DFT results

Q: What does harmonic transition-state theory on rev-vdW-DF2 give for loss of one H atom from adsorbed CH2N to the surface, forming HCN* and H*, on Al-terminated NiAl(100) (remark: this method missed its lab check on barriers; the barrier may be too low, as DFT didn't follow the whole path)?
A: The log10 of the forward rate constant in s⁻¹ at 200 °C is 7.3, the log10 of the forward rate constant in s⁻¹ at 300 °C is 8.3, the log10 of the forward rate constant in s⁻¹ at 400 °C is 9.1 and the log10(k_rev/s⁻¹) at 300 °C, per site at unit coverages is 5.3.

Task: estimate the RPBE//rev-vdW-DF2 result for the reaction Al(acac)Cl2* → Al(acac)Cl* + Cl* on Al/Cu-terminated θ-CuAl2(101) (acac: acetylacetonate) (remark: this method puts whole depositions too far uphill).
Answer: ΔE_r (each adsorbed species calculated separately) -0.48 eV

Task: estimate the r²SCAN-D4//ωB97X-D3(BJ) result for the gas-phase abstraction Pt(CH3)3Cp + NH2 → Pt(CH2)(CH3)2Cp + NH3 (remark: the same calculation in ωB97M-V missed its lab check on transition metals' reaction enthalpies).
Answer: reaction enthalpy ΔH_r (298 K) -34.7 kJ mol⁻¹

Task: estimate the r²SCAN+rVV10 result for wurtzite AlN with Be on 4.17% of the cation sites and Ge on 4.17% of the cation sites (stress-free, one quasi-random Al44Be2Ge2N48 cell, lowest unconstrained path found for polarization reversal in 48 formula units).
Answer: transition-state volume per cation 20.98 Å3, c/a (TS) 1.617 and calculated band-gap energy (at the transition state) 4.23 eV

Q: What does PBEsol + harmonic transition-state theory on rescaled r²SCAN geometries and vibrations give for interstitial O (O_{i}) diffusion in Ti2CN (I4_1/amd) (stable site: O in place of N, N pushed out, slowest path inside the (001) plane) (remark: not checked against measurements; the lowest interstitial has a host atom off its site, which may take a high barrier to reach; in the undisturbed crystal it would dissolve less, bind to vacancies much more strongly and perhaps move faster; most of the impurity would be trapped at vacancies, so a measured diffusivity would be lower; reaching this path from the most stable site may cost more)?
A: The log₁₀ D (D in m²/s) at 100 °C is -36.3, the log₁₀ D (D in m²/s) at 400 °C is -23.7, the log₁₀ D (D in m²/s) at 800 °C is -17.8, the diffusion activation energy Q (from the slope of the Arrhenius plot at 400 °C) is 2.10 eV and the log10 of the diffusion pre-exponential factor D_0 (m²/s) at 400 °C is -8.0.

Task: estimate the r²SCAN+rVV10 result for an M-phase (P21/c) ZrO2 (001) film with 6 layers of metal ions and vacuum on both sides (p(2×1), clean surfaces, 2 Lu on Zr sites plus 1 O vacancy per 54 Å², dopants one cation layer below the surface) (remark: not checked against measurements; includes a move of the O vacancy to the surface; the k-mesh can miss a band edge; 4f levels left out).
Answer: IE (dopant-side face) 6.68 eV, ionization energy I of the face farther from the dopants 8.11 eV, electron affinity of the surface near the dopants 2.60 eV, electron affinity E_ea of the film face away from the dopants 4.02 eV and calculated band-gap energy (counting any surface states) 4.08 eV

Q: What does DD-PBE0 on HSE06 geometries give for the Li_{Al}–Ti_{Al} complex in w-aluminium nitride (charge -2, spin 1/2, about Cs symmetry, nucleus: Al with 4 N at 1.86 to 1.92 Å, 3.26 Å from the atom with the most spin, mean of 2 alike)?
A: The aluminum-27 nuclear quadrupole coupling eQV_zz/h is -3.87 MHz and the net spin within the atom's Voronoi cell is 0.005 electrons.

Task: estimate the RPBE result for Cl diffusion along the Ir(111)/Si-terminated 3C-SiC(111) coincidence interface (4:3 heterointerface supercell, azimuthal angle 30°, misfit strain of 1.9% and 1.9% accommodated in SiC) (remark: the same calculation in r2SCAN missed its lab check; an idealized interface).
Answer: Cl_Ir–V_Ir pair migration barrier along [-101] 3.45 eV and Cl_Ir–V_Ir pair migration barrier along [1-21] 3.45 eV

Q: What does HSE06 give for Zn on Al's site next to a vacancy of O in alpha-Al2O3 (R-3c) (charge 0, spin 1/2, about C1 symmetry, nucleus: Al with 5 O at 1.79 to 1.98 Å, 2.79 Å from the atom with the most spin)?
A: The aluminum-27 nuclear quadrupole coupling eQV_zz/h is 6.05 MHz, the quadrupolar asymmetry parameter η_Q is 0.37, the net spin within the atom's Voronoi cell is 0.082 electrons, the N_s↑ − N_s↓ in the atom's PAW sphere is 0.003 electrons, the integrated p spin density inside the atomic PAW sphere is 0.008 electrons and the d contribution to the site's PAW-sphere spin magnetisation is 0.006 electrons.

Q: What does r2SCAN give for Mg impurity at the Σ19 (331)/[1-10] symmetric tilt boundary of fcc Al (occupying Al lattice sites, 1.15 solutes per nm²)?
A: The min. Mg-Al interatomic distance, d_min is 2.87 angstrom and the normal expansion relative to the clean grain boundary is 0.06 angstrom.

Q: What does HSE06 give for a Si atom (bonded to 3 O at 1.64 to 1.66 Å and 1 Si at 2.51 Å; 1.3 Å from the defect's centre; 3.7 Å into the amorphous SiO2 from the interface) at an O vacancy (charge 0; 4.5 Å into the amorphous SiO2 from the interface) in a stack of film of SiO2 on (001) Si0.5Ge0.5 fully strained to Si (remark: one small model of the interface; the alloy is an ordered stand-in)?
A: The IAO partial charge on Si in the ground state is 1.40 e.

Q: What does r²SCAN+rVV10//rev-vdW-DF2 give for the elementary step cyclo[C(CH3)(SiCl3)CHCHCHCH]* → (MeCp)* + SiCl3* on Si-terminated (021) ZrSi2 in the c < a < b axis convention (remark: not checked against measurements)?
A: The ΔE_r (each adsorbed species calculated separately) is -1.08 eV.